Simulation summary

We ran r²SCAN on Zr₂Zn₂Sn (P3̄1m, No. 162) and found that its computed bandgap energy is 0.0 eV.

When CdGaAsS (R3m, No. 160) is calculated with HSE06, the computed bandgap energy is 1.4 eV.

We ran HSE06 on Pb₂ZrTiO₆ (P4mm, No. 99) and found that its computed bandgap energy is 3.5 eV.

When BaGaSe₂ (C2/m, No. 12) is calculated with r²SCAN, the computed bandgap energy is 1.8 eV.